DFT results

monoclinic Na3HF2 (001) (C2/m) (19.0 Å film) was studied in LDA, where its ionization energy equals 4.66 eV. Within LDA, trigonal NbSi5C3Ge3 (P3m1) is found to have a density of states within about 0.4 eV of the Fermi level of 0.292 states/eV per atom. A neutral niobium vacancy defect (site 2 of 3) in monoclinic ordered Ta0.5Nb0.5P (Cm) (36-atom cell, from the pure elements) was studied in PBEsol, where its defect formation energy equals 4.72 eV. trigonal Sn2GePb (P3m1) was studied in PBE, where its density of states within about 0.2 eV of the Fermi level equals 0.238 states/eV per atom and its mean Fermi velocity equals 4.001 10⁵ m/s. The (010) surface plane of orthorhombic scandium platinum silicide (Sc2Pt3Si2) (Pbam) (4.4 Å film) was studied in PBE, where its mean distance to the nearest neighbour equals 2.535 Å, its distance between the film's outermost nuclei equals 2.866 Å and its shortest distance between two atoms equals 2.416 Å. Within EAM (force field), orthorhombic intermetallic Co2Pd3PtNi2 (Amm2) is found to have a bulk modulus of 186 GPa. Within r2SCAN, the (100) surface of TaWMo (Fmm2) (7.9 Å film) (remark: doubtful: it includes the strain energy of another functional's geometry) is found to have a surface energy of 3.75 J/m2. Within PBE, monoclinic magnesium cadmium copper oxide (Mg4CdCuO6) (P2/m) is found to have a largest spin moment on one atom of 0.600 μB. A film, in (10-10) orientation, of ordered Ga0.5Al0.5 (about 8 Å thick ({211} on the underlying cubic axes)) was studied in PBEsol, where its calculated band gap equals 0.00 eV. Within r2SCAN, Heusler SnCo2Ti (remark: doubtful) is found to have a density of states within about 0.2 eV of the Fermi level of 0.209 states/eV per atom and a spin polarisation near the Fermi level of 99.63 %. triclinic ordered YTa0.5Nb0.5O4 (P1) was studied in SevenNet-0 (machine-learned potential), where its volume equals 12.4 Å³/atom. A freestanding sheet of trigonal ordered In0.5Ga0.5Se (P3m1) (2 layers) was studied in PBE+D3(BJ), where its cleavage energy equals 0.31 J/m2.